Simulation summary

With r2SCAN+D3, we obtain for Lu₂SbHO₂ (Fmm2) a V/N of 15.5 Å³/atom.
Calculations on Y2Br3 (C2/m) with rev-vdW-DF2 yield a ΔE_f of -1.58 eV atom⁻¹.
Calculations on SiAsBr (P2₁/m) with r2SCAN, of the electrons alone yield a refractive index anisotropy (Δn) of 0.531 and a RI of 2.486.
With G₀W₀@r2SCAN (with r2SCAN's spin-orbit coupling added), we obtain for Rb₂Hg₃Se₄ (P1̄) a calculated direct bandgap E_g,dir (G0W0 with SOC) of 2.16 eV and a calculated minimum direct gap minus fundamental gap from G0W0 with spin-orbit coupling of 0.00 eV.
With hybrid DFT (HSE06), we obtain for TlScO₂ (R3̄m) a net magnetic moment μ of 0.00 μB/atom.
Calculations on NaHf₂S₄ (P2/m) with DFT (r2SCAN) yield a mass density of 5.43 g/cm^3, a formation energy with respect to competing phases of -6 meV per atom, a cohesive energy of 5.43 eV atom⁻¹ and a density of states at the Fermi energy of 0.31 per eV per atom.
With hybrid DFT (HSE06), we obtain for NaLuOsH₆ (F4̄3m) a calculated direct band gap of 4.26 eV.
Calculations on CsSb₄F₁₃ (I4̄) with DFT (r2SCAN) yield a ΔE_f of -2.59 eV atom⁻¹.
Calculations on α-aluminium arsenate with DFT (r2SCAN) yield a static dielectric constant ε_0 of 4.9.
Calculations on protactinium monoxide (PaO) (Pm3̄m) with DFT (r2SCAN) yield a mass density of 11.79 g/cm^3, a cohesive energy of 7.12 eV atom⁻¹ and a density of states at the Fermi energy of 0.838 per eV per atom. As measured, PaO (B1, Fm-3m) has a density of 13.4 g/cm³.
Calculations on ThPtAl (P6̄2m) with phonons alone in PBEsol, at 300 K yield an electron mean free path at 300 K of 8.5 nm.
With r2SCAN+rVV10, we obtain for La₄B₂N₅ (C2/m) a spin polarization P of the electric current (P < 0 for minority spin) of 0.0 %, a square root of the Fermi-surface average of v_F² of 4.56 10⁵ m/s, an ω_p,min over all directions of 1.07 eV, a resistivity scaling figure of merit ρ_0 × λ of 56.9 10⁻¹⁶ Ω m², a resistivity–mean free path product along the most favorable axis of 29.1 10⁻¹⁶ Ω m² and a ρλ along the worst axis of 175.5 10⁻¹⁶ Ω m².
With DFT (r2SCAN), we obtain for FeCoAlSi (F4̄3m) a ΔE_f of -0.40 eV atom⁻¹.
With strained cells' levels (r2SCAN, without spin-orbit coupling), we obtain for Ga₂Al₄O₉ (P3̄c1) (temperature: 300, bands: hse06, carriers: holes, doping: 19) a valence-band deformation potential of 1.8 eV.
With DFT (PBEsol), we obtain for ScAl₂Si₂ (P3̄m1) a phonon-limited resistivity along the most conductive direction at 300 K of 10.71 μΩ-cm, a ρ_max/ρ_min over crystal directions of 11.98, a phonon-limited electrical resistivity at 77 K from the Ziman formula of 1.83 μΩ-cm, a phonon-limited temperature coefficient of resistivity α (300 K) of 0.39 % per K, a Drude relaxation time at 300 K of 15.8 fs and a Drude plasma frequency ω_p from PBEsol of 4.49 eV.
With DFT (r2SCAN), we obtain for KIn₄ (I4/mmm) a net magnetic moment μ of 0.00 μB/atom.
With r2SCAN+rVV10, we obtain for Sr₃GaGeN₂ (P2₁/m) a V/N of 22.6 Å³/atom.
Calculations on V-phase Sc₂AlSi₂ with DFT (r2SCAN) yield a mass density of 3.32 g/cm^3, a formation energy with respect to competing phases of -24 meV per atom and a density of states at the Fermi energy of 0.30 per eV per atom.
With hybrid DFT (HSE06), we obtain for Ca₂WO₅ (P2₁/c) a V/N of 12.5 Å³/atom.
With r2SCAN, Reuss's bound at 300 K, we obtain for K₃Sm(BO₃)₂ (Pnma) a bulk modulus in the Reuss approximation at T = 300 K from the r2SCAN meta-GGA of 54.2 GPa.
Calculations on magnesium azide (Mg(N₃)₂) (P3̄m1) with r2SCAN+rVV10 yield a V/N of 12.8 Å³/atom.
Calculations on potassium triselenide (K₂Se₃) (Cmc2₁) (start: r²SCAN) with GW (G₀W₀@r2SCAN) yield a calculated band gap E_g of 2.08 eV.
Calculations on Cs2AgInCl6 double perovskite (Fm-3m) with the Bethe-Salpeter equation (on r2SCAN's bands) yield a BSE binding energy of the lowest singlet exciton of 0.313 eV and an energy difference ΔE between the first non-dark singlet state and the lowest singlet state of 305 meV.
With r2SCAN+rVV10, we obtain for Ag₂HgSnTe₄ (I4̄) a mass density of 6.51 g/cm^3, a formation energy with respect to competing phases of 16 meV per atom and a cohesive energy of 2.71 eV atom⁻¹.
Calculations on LiCaFeN₂ (C2/m) with DFT (r2SCAN) yield a calculated band gap E_g of 0.83 eV.
Calculations on CuIn₅Se₈ (P4̄) with DFT (r2SCAN) yield a ΔE_f of -0.65 eV atom⁻¹.
Calculations on PaWB2 (Pnma) with DFT (r2SCAN) yield a ΔE_f of -0.42 eV atom⁻¹.
With DD-r2SCANH with spin-orbit coupling, we obtain for Ba₃W₂O₉ (R3̄c) a calculated band gap E_g of 6.08 eV.
With a learned potential, Reuss's bound at 300 K, on a structure that the potential relaxed and DFT didn't, we obtain for NbCoB₂ (Pnma) a Reuss-averaged bulk modulus B_R at 300 K (ML potential) of 275.1 GPa.
With r2SCAN+rVV10, we obtain for Zn₂SiSe₄ (I4̄) a mass density of 4.93 g/cm^3, a formation energy with respect to competing phases of 13 meV per atom and a cohesive energy of 3.39 eV atom⁻¹.
With r2SCAN+rVV10, we obtain for Sr₃As₁₂P₂ (P2₁/c) a calculated direct band gap of 1.49 eV.
With r2SCAN+D4, we obtain for hafnium nitride iodide (HfNI) (R3̄m) an electron DOS mass of 3.00 m0, a minimum energy separation to the next conduction band for states near the CBM of 1.35 eV, a smallest principal value of the conduction-band effective mass tensor of 0.64 m0, a heaviest principal electron mass of 33.4 m0, a vertical energy gap from the conduction band edge to the next band up of 1.40 eV and a hole DOS mass of 1.66 m0.